Computed values

Crystal, Symmetry, System, Method, Remark, Highest-frequency Γ mode without LO–TO splitting [cm⁻¹]
Ga2S2Se, "Imm2, no. 44", +1.2% biaxial strain parallel to (100), PET-MAD-S 1.6 (machine-learned potential), without LO-TO splitting, 329